| crystal | space group | system | theory | remark | result |
|---|---|---|---|---|---|
| CoNiV2As4 | P-3m1, trigonal | - | PBEsol+DMFT | - | largest long-lived d-shell local moment in the paramagnetic state 0.233 μ_B; maximum instantaneous local moment of a d shell 1.892 μ_B; quasi-particle mass in units of the bare band mass 1.286 |
| AuCu | Pm-3m | -1.2% biaxial strain in the (001) plane | AM05 | doubtful: the k-mesh, or the interpolation on it, may be too coarse | strain energy Es -1.057 meV atom⁻¹ |
| ordered Mg0.4Cd0.4Hg0.2Te | Cm, monoclinic | +2% biaxial strain parallel to (001) | r²SCAN | - | mean atomic volume 35 A^3/atom |
| Pd2In3 | P-3m1 | -2.4% biaxial strain in the (0001) plane | GGA-PBEsol | - | density of electronic states g(E) within roughly 0.2 eV on either side of the Fermi level 0.269 states/eV per atom; mean in-plane stress σ∥ (positive = tensile) -5.274 GPa |
| thallium(III) oxychloride (TlOCl) | Pmmn, orthorhombic | - | CAM-B3LYP | - | calculated band gap 4.5 eV |
| C12H12N2Te2 | P-1, triclinic | - | r²SCAN | - | harmonic mean of the directional hole effective masses 1.295 mₑ |
| C4H20B4Cl2N2O6 | P-1, triclinic | P = 3 GPa | MS1 | - | calculated band gap 4.3 eV |
| Sn6S5 | C2/m, monoclinic | uniaxially strained by +1.6% along [001] | HSE | - | calculated band gap 0.0 eV |